First-principles data

With SCAN+rVV10, we obtain for orthorhombic Hf₃Nb₃Pd₂ (Immm, No. 71) (remark: doubtful: it includes the strain energy of another functional's geometry) an alloy formation enthalpy from the Cmmm parent compounds Nb₃Pd and Hf₃Pd of 40.08 meV/atom.